| crystal | space group | system | functional | result |
|---|---|---|---|---|
| tetragonal Cl1 F4 Pb2 Rb1 | P4mm | - | HSEsol | energy of formation -2.29 eV/atom |
| orthorhombic Al1 Li1 S4 Si1 | I222 | - | HSEsol | energy of formation -1.10 eV/atom |
| tetragonal Ca1 Te3 Tl4 | I4/mcm | - | r²SCAN+rVV10 | net moment 0.00 μB/atom |
| Ag2MgSiSe4 | I-42m | - | r²SCAN+rVV10 | energy of formation -0.57 eV/atom |
| LiAgB2S5 | C2221 | - | DFT-r2SCAN | energy of formation -0.58 eV/atom |
| orthorhombic As1 F5 | Pmmn | - | r²SCAN+D4 | energy of formation -2.23 eV/atom |
| orthorhombic B1 H1 Mg2 N2 | Imm2 | - | DFT-r2SCAN | density 1.85 g/cm³; cohesive energy 4.43 eV/atom |
| tetragonal Co2 Ge2 Lu1 | I4/mmm | - | DFT-PBE | net moment 0.00 μB/atom |
| tetragonal Al1 Ba2 Cu1 Mn2 P4 | P-4m2 | transition: Curie | r²SCAN disordered spins, mean field | mean-field Curie temperature from disordered spins 1654 K |
| VNiPt | Cmcm | - | DFT-r2SCAN | volume 12.9 Å³/atom |
| CoICl | P3m1 | - | r²SCAN+U+rVV10 | net moment 0.00 μB/atom |
| KMgP | P-6m2 | - | DFT-r2SCAN | calculated least direct gap 1.39 eV |
| orthorhombic Ag1 Cu1 F3 | Imma | - | DFT-r2SCAN | volume 12.1 Å³/atom |
| tetragonal Au1 F1 Sr1 | P4/nmm | - | DFT-HSE06 | calculated band gap 1.02 eV |
| orthorhombic Cl3 La2 N1 | Ibam | - | r²SCANh | volume 24.6 Å³/atom |
| BaMg2P2 | P-3m1 | - | diffusion Monte Carlo on cohesion (with LDA's fixed nodes, against r²SCAN) | correction by diffusion Monte Carlo to the cohesive energy -0.10 eV per atom |